Ti₂TaIr (space group Ama2) | r²SCAN | net magnetic moment: 0.00 μB/atom
Ce₂MnO₂S₂ (space group C2/m) | r²SCAN | net magnetic moment: 0.00 μB/atom
Rb₃Li₂ZnF₉ (space group P-3m1) | r²SCAN | net magnetic moment: 0.13 μB/atom
Ni₂O(SO₄) (space group I4₁/amd) | r²SCAN+U | net magnetic moment: 0.00 μB/atom
CrRu2 (space group Cm) | r²SCAN | net magnetic moment: 0.00 μB/atom
Na₂LaCeSn₂ (space group P-6m2) | r²SCAN | net magnetic moment: 0.00 μB/atom
CuMn₂Cl₆ (space group C2/m) | r²SCAN+U+rVV10 | net magnetic moment: 0.00 μB/atom
Co₅Ir (space group C2/m) | r²SCAN | net magnetic moment: 1.79 μB/atom
Ba3YSn2O9 (space group P-3m1) | r²SCAN | net magnetic moment: 0.07 μB/atom
Ba₂PuO₃ (space group Cmc2₁) | r²SCAN | net magnetic moment: 0.00 μB/atom
TiMnCoRh (space group F-43m) | r²SCAN | net magnetic moment: 1.25 μB/atom
UP₂O₇ (space group Pna2₁) | r²SCAN+U | net magnetic moment: 0.00 μB/atom
CaVSb₂O₈ (space group Cmmm) | r²SCAN+U | net magnetic moment: 0.00 μB/atom
LiEu₂Si₃ (space group C2/m) | r²SCAN | net magnetic moment: 0.00 μB/atom
TiCrSi (space group P4/nmm) | r²SCAN | net magnetic moment: 0.00 μB/atom
V₂MnIr₃ (space group Cmmm) | r²SCAN | net magnetic moment: 0.21 μB/atom